DFT results

formula & symmetry & system & functional & remark & result \\
\hline
alpha-NaVO$_3$ & - & - & r2SCAN+U & - & bulk modulus 37 GPa \\
orthorhombic La$_3$Ni$_2$Cu$_9$ & Immm, No. 71 & - & r2SCAN & - & calculated density 7.96 g/cm3; decomposition energy ΔE$_d$ (compound minus competing phases) 48 meV/atom; cohesive energy of the solid 4.15 eV/atom; electronic density of states at the Fermi level N(E$_F$) 0.40 per eV per atom \\
Zn3Ga10Ge3P16 & P-43n & - & HSE06 & - & calculated VBM–CBM gap 2.1 eV \\
(010)-oriented orthorhombic K$_3$AuO$_2$ surface & Ibam, No. 72 & - & r2SCAN & - & surface energy γ 0.4 J/m^2 \\
triclinic LiNd$_3$CuTa(Te$_2$O$_6$)(SO$_4$)$_4$(TeO$_3$)$_2$ & P1, No. 1 & - & r2SCAN+U & - & volume per atom 14 Å^3/atom \\
tetragonal NaMg$_3$Ga$_3$Te$_8$ & P-4, No. 81 & - & r2SCAN & - & calculated density 4.38 g/cm3; decomposition energy ΔE$_d$ (compound minus competing phases) 46 meV/atom; cohesive energy of the solid 2.92 eV/atom \\
triclinic Cu$_2$(HCO$_3$)(NO$_3$)$_3$ & P-1, No. 2 & - & r2SCAN+U+rVV10 & the magnetic order is undecided & magnetic moment 0.0 μB per atom \\
Ta36InSi17C18 & Cm & - & r2SCAN & - & bulk modulus 225 GPa \\
monoclinic RbCu$_2$Al$_3$O$_6$ & P2$_1$/m, No. 11 & no spin & r2SCAN & - & calculated VBM–CBM gap 0.0 eV \\
monoclinic Na$_2$Sr(O$_2$)$_2$ & C2/m, No. 12 & - & r2SCAN & - & self-trapping energy for holes 1.10 eV; self-trapped hole (STH) level above E$_v$ 2.63 eV \\
NaCu3O4 & Pm-3n & - & r2SCAN+U & - & calculated VBM–CBM gap 0.0 eV \\
trigonal RbNa$_2$Al$_3$Ti$_6$N$_{12}$ & P-3m1, No. 164 & - & r2SCAN+rVV10 & - & bulk modulus 187 GPa \\
orthorhombic ThRu$_2$B$_2$ & Fddd, No. 70 & - & r2SCAN & - & formation energy per atom -0.6 eV/atom \\
orthorhombic NiHfF$_7$ & P2$_1$2$_1$2$_1$, No. 19 & - & r2SCAN+rVV10 & - & formation energy per atom -3.1 eV/atom \\
AlW2O6 & P42/mnm & - & r2SCAN & - & volume per atom 10 Å^3/atom \\
tetragonal Ga$_3$AlO$_6$ & I4$_1$/amd, No. 141 & - & HSE06 & - & volume per atom 10 Å^3/atom \\
orthorhombic Ni$_5$Mn$_2$O$_8$ & Immm, No. 71 & - & r2SCAN+U & - & magnetic moment 0.4 μB per atom \\
rhombohedral Li$_3$LaAs$_2$ & R-3m, No. 166 & - & r2SCAN & - & shear modulus 32 GPa; Young's modulus (Y) 79 GPa \\
cubic Cs$_4$Na$_2$La$_2$H$_3$F$_9$ & Pm-3m, No. 221 & - & r2SCAN & - & calculated density 4.25 g/cm3; decomposition energy ΔE$_d$ (compound minus competing phases) 53 meV/atom; cohesive energy of the solid 4.11 eV/atom \\
(100)-oriented orthorhombic VO[BO$_2$F(OH)] surface & P2$_1$2$_1$2$_1$, No. 19 & - & r2SCAN+U+rVV10 & - & ionization potential (IP) 7.7 eV \\
(100)-oriented tetragonal PbSiC$_2$ surface & I-42d, No. 122 & - & r2SCAN & - & ionization potential (IP) 4.8 eV \\
cubic LiSn$_4$S$_8$ & F-43m, No. 216 & - & r2SCAN & - & volume per atom 23 Å^3/atom \\
orthorhombic SnGeTe$_2$ & Pmc2$_1$, No. 26 & - & r2SCAN+rVV10 & - & shear modulus 16 GPa; Young's modulus (Y) 40 GPa \\
ThMnSi & P4/nmm & (001) surface & r2SCAN & on (001), nearest to Th & final-state energy for CH$_4$ dissociation onto adjacent sites (r2SCAN) -0.47 eV \\